First-principles data

When NiAs-type titanium(II) sulfide is calculated with r2SCAN, the quadrupole coupling size (S) is 4.27 MHz and the highest NQR line (S) is 2.13 MHz. We ran r2SCAN on AlB₄Ta (space group No. 191) and found that its quadrupole coupling size (Al) is 3.26 MHz, its highest NQR line (Al) is 0.979 MHz, its field gradient Vzz (B) is 0.65 ×10²¹ V/m², its field gradient's asymmetry (B) is 0.00, its quadrupole coupling size (B) is 0.638 MHz and its highest NQR line (B) is 0.319 MHz. We ran r2SCAN on CaNNiP (space group No. 129) and found that its quadrupole coupling size (N) is 0.908 MHz and its highest NQR line (N) is 0.681 MHz. We ran r2SCAN on zirconium titanate (ZrTiO₄) (space group No. 14) and found that its quadrupole coupling size (Ti) is 16.8 MHz and its highest NQR line (Ti) is 3.34 MHz. When Cu2Cr3TiSe8 (space group R-3m) is calculated with r2SCAN, the quadrupole coupling size (Cr) is 4.45 MHz, the highest NQR line (Cr) is 2.24 MHz, the field gradient Vzz (Ti) is 1.03 ×10²¹ V/m², the field gradient's asymmetry (Ti) is 0.00, the quadrupole coupling size (Ti) is 6.16 MHz and the highest NQR line (Ti) is 1.32 MHz. We ran r2SCAN+rVV10 on O₃PSTl₃ (space group No. 173) and found that its quadrupole coupling size (O) is 4.50 MHz, its highest NQR line (O) is 1.28 MHz, its field gradient Vzz (S) is 12.9 ×10²¹ V/m², its field gradient's asymmetry (S) is 0.00, its quadrupole coupling size (S) is 21.6 MHz and its highest NQR line (S) is 10.8 MHz. When Ba₂InRh₃Sn₄ (space group No. 115) is calculated with r2SCAN, the quadrupole coupling size (In) is 114 MHz and the highest NQR line (In) is 18.9 MHz. When AgAsSnTe₃ (space group No. 11) is calculated with r2SCAN+rVV10, the quadrupole coupling size (As) is 26.9 MHz and the highest NQR line (As) is 14.3 MHz. We ran r2SCAN on HfTi2AlC (space group P4/mmm) and found that its quadrupole coupling size (Ti) is 76.0 MHz, its highest NQR line (Ti) is 16.3 MHz, its field gradient Vzz (Al) is 0.68 ×10²¹ V/m², its field gradient's asymmetry (Al) is 0.00, its quadrupole coupling size (Al) is 2.42 MHz and its highest NQR line (Al) is 0.725 MHz. When N₂SY₃ (space group No. 164) is calculated with r2SCAN, the quadrupole coupling size (S) is 3.75 MHz and the highest NQR line (S) is 1.88 MHz. We ran r2SCAN on BGaLi₂S₄ (space group No. 82) and found that its quadrupole coupling size (B) is 0.065 MHz, its highest NQR line (B) is 0.033 MHz, its field gradient Vzz (S) is 11.9 ×10²¹ V/m², its field gradient's asymmetry (S) is 0.96, its quadrupole coupling size (S) is 19.9 MHz and its highest NQR line (S) is 11.4 MHz. When CoGaSr (space group No. 129) is calculated with r2SCAN+rVV10, the quadrupole coupling size (Co) is 34.2 MHz, the highest NQR line (Co) is 7.33 MHz, the field gradient Vzz (Ga) is 2.10 ×10²¹ V/m², the field gradient's asymmetry (Ga) is 0.00, the quadrupole coupling size (Ga) is 8.68 MHz and the highest NQR line (Ga) is 4.34 MHz. When Cl₄F₂IrRb₂ (space group No. 12) is calculated with r2SCAN+rVV10, the quadrupole coupling size (Cl) is 40.6 MHz, the highest NQR line (Cl) is 20.4 MHz, the field gradient Vzz (F) is 16.4 ×10²¹ V/m² and the field gradient's asymmetry (F) is 0.42. We ran r2SCAN+rVV10 on 2H-tantalum(IV) sulfide and found that its quadrupole coupling size (S) is 6.02 MHz and its highest NQR line (S) is 3.01 MHz. We ran r2SCAN on Au₂Ge₂La (space group No. 139) and found that its quadrupole coupling size (Ge) is 21.1 MHz and its highest NQR line (Ge) is 3.52 MHz. We ran r2SCAN+U+rVV10 on Cl₆CoSbTl (space group No. 149) and found that its quadrupole coupling size (Cl) is 19.1 MHz and its highest NQR line (Cl) is 10.1 MHz. When Ga₂Pd₅Sc (space group No. 139) is calculated with r2SCAN, the quadrupole coupling size (Ga) is 16.3 MHz and the highest NQR line (Ga) is 8.16 MHz. When F₁₂GaNa₆ (space group No. 148) is calculated with r2SCAN, the quadrupole coupling size (Ga) is 9.06 MHz and the highest NQR line (Ga) is 4.53 MHz. We ran r2SCAN on Pd₈Ti₂V (space group No. 12) and found that its quadrupole coupling size (V) is 0.820 MHz and its highest NQR line (V) is 0.164 MHz. We ran r2SCAN+rVV10 on C₁₃H₁₃NOS (space group No. 7) and found that its quadrupole coupling size (N) is 3.78 MHz, its highest NQR line (N) is 3.11 MHz, its field gradient Vzz (S) is -27.3 ×10²¹ V/m², its field gradient's asymmetry (S) is 0.58, its quadrupole coupling size (S) is 45.9 MHz and its highest NQR line (S) is 24.2 MHz. We ran r2SCAN on AlScZr (space group No. 129) and found that its quadrupole coupling size (Zr) is 2.26 MHz, its highest NQR line (Zr) is 0.678 MHz, its field gradient Vzz (Al) is -2.15 ×10²¹ V/m², its field gradient's asymmetry (Al) is 0.00, its quadrupole coupling size (Al) is 7.60 MHz and its highest NQR line (Al) is 2.28 MHz. When Ca₃Ni₆Zn₂ (space group No. 229) is calculated with r2SCAN, the quadrupole coupling size (Ni) is 8.57 MHz, the highest NQR line (Ni) is 4.43 MHz, the field gradient Vzz (Zn) is 9.23 ×10²¹ V/m², the field gradient's asymmetry (Zn) is 0.00, the quadrupole coupling size (Zn) is 27.2 MHz and the highest NQR line (Zn) is 8.17 MHz. We ran r2SCAN on GaAlN2 (space group P3m1) and found that its quadrupole coupling size (Al) is 1.02 MHz and its highest NQR line (Al) is 0.306 MHz. We ran r2SCAN on BiGaTeO6 (space group P312) and found that its quadrupole coupling size (O) is 6.16 MHz and its highest NQR line (O) is 1.64 MHz.